- second transition state in the aqueous cleavage of the Si-O bond of Si(OH)-O at a corner of the cube Si8O12, whose other corners bear H (a cluster model of SiO2) by water, 3 further explicit waters, in pure water, associative path; at this point: Si-O breaks and 4 H transfers: ωB97M-V/SMD//B3LYP-D4 Si-O Wiberg bond order (bond to the leaving group) 0.35, intrinsic atomic orbital charge on the central Si 1.88 e, intrinsic atomic orbital charge on the leaving O -0.95 e